Calculated properties

[DFT (PBEsol)] Pd3Ni7 (space group C2/m), neutral Ni vacancy (site 1 of 4), calculated in a cell of 30 atoms: mean outward displacement of first-shell atoms from the defect site = -0.020 Å, maximum displacement of a host atom from its unrelaxed position = 0.112 Å
[r2SCAN meta-GGA] MgY3Pd2CuAl2 (space group Amm2), neutral Y vacancy (site 2 of 2), 36-atom cell: mean outward displacement of first-shell atoms from the defect site = -0.079 Å, maximum displacement of a host atom from its unrelaxed position = 0.241 Å
[r2SCAN meta-GGA] MgTi4InC2 (space group P-6m2), neutral Ti-on-In antisite defect, calculated in a cell of 32 atoms: mean outward displacement of first-shell atoms from the defect site = -0.008 Å, maximum displacement of a host atom from its unrelaxed position = 0.025 Å
[r2SCAN meta-GGA] Pt4NiCuAl9 (space group P1), neutral Al vacancy (site 5 of 9), calculated in a cell of 45 atoms: mean outward displacement of first-shell atoms from the defect site = -0.014 Å, maximum displacement of a host atom from its unrelaxed position = 0.050 Å
[r2SCAN meta-GGA] Sr5SSe4 (space group I4/mmm), neutral Se vacancy (site 1 of 2), calculated in a cell of 30 atoms: mean outward displacement of first-shell atoms from the defect site = -0.021 Å, maximum displacement of a host atom from its unrelaxed position = 0.044 Å
[r2SCAN meta-GGA] Y5PdCu4 (space group P4/mmm), neutral Y vacancy (site 3 of 3), calculated in a cell of 40 atoms: mean outward displacement of first-shell atoms from the defect site = 0.248 Å, maximum displacement of a host atom from its unrelaxed position = 0.518 Å
[r2SCAN meta-GGA] Ni3Ag3Sn2 (space group Pmm2), neutral Ni-on-Sn antisite (site 2 of 2), 32-atom cell: mean outward displacement of first-shell atoms from the defect site = -0.069 Å, maximum displacement of a host atom from its unrelaxed position = 0.247 Å
[r2SCAN meta-GGA] Ge9Si5 (space group Cm), neutral Ge vacancy (site 1 of 9), 42-atom cell: mean outward displacement of first-shell atoms from the defect site = -0.232 Å, maximum displacement of a host atom from its unrelaxed position = 0.278 Å